Simulation summary

Formula  Space group  Case  Theory  Result
orthorhombic Bi2CaSr2  Cmc2_1, orthorhombic  +3% biaxial strain in the (001) plane  GGA-PBEsol  unit-cell parameter a 5.276 Å; b lattice parameter 19.55 Å; cell length c 7.178 Å; mass per unit volume 5.682 g/cm³; average nearest-neighbor distance ⟨dNN⟩ 3.285 Å; shortest bond length from Bi to its first coordination sphere 3.072 Å
LaAsO3  R3m  on the lattice of LuAsO3  DFT-LDA  elastic tensor component C11 158.9 GPa; elastic tensor component C12 297.0 GPa; elastic tensor component C13 120.2 GPa; elastic tensor component C33 -2.90 GPa; elastic tensor component C44 -17.06 GPa
hexagonal RuHfGe  P-62m, hexagonal  -  GGA-PBEsol  mean atomic volume 15.9 Å³ per atom
rhombohedral ZnSrC2O6  R-3, rhombohedral  -  SOGGA  formation energy from the elements -1.88 eV atom⁻¹
rhombohedral CoBaC2O6  R-3m, rhombohedral  -  GGA-PBEsol  mean atomic volume 11.9 Å³ per atom
monoclinic AlScY2N4  C2/m, monoclinic  -1% uniaxial strain along [010]  DFT-LDA  mean atomic volume 11.7 Å³ per atom
triclinic C5H4N2O3Te2  P-1, triclinic  at 2 GPa  HSE06+D3  calculated direct gap Eg,dir 2.627 eV
orthorhombic Ag2Au  Immm, orthorhombic  -  optB88-vdW  electronic DOS in a window of about ±0.2 eV centered on the Fermi energy 0.259 states/eV per atom; avg. Fermi velocity vF 12.21 10⁵ m/s